Simulation summary

We ran r2SCAN meta-GGA on the (11-21) surface of BaPd3Tl2 (P6mm) and found that its surface energy per unit area is 0.83 J m⁻².